crystal & space group & method & total magnetic moment per atom [Bohr magnetons per atom] \\
\hline
KPbNbTcO$_{6}$ & P4/nmm & DFT-r2SCAN & 0.00 \\
rubidium silver iron oxide RbAgFe$_{2}$O$_{4}$ & P6$_{3}$22 & r2SCAN+U & 0.00 \\
potassium tin oxide K$_{2}$SnO$_{3}$ & Cmcm & DFT-r2SCAN & 0.00 \\
TlCuMnS2 & I-4m2 & DFT-r2SCAN & 0.00 \\